First-principles data

Ba4Tl3InAs4 [Cm] by r2SCAN → formation enthalpy -0.91 eV/atom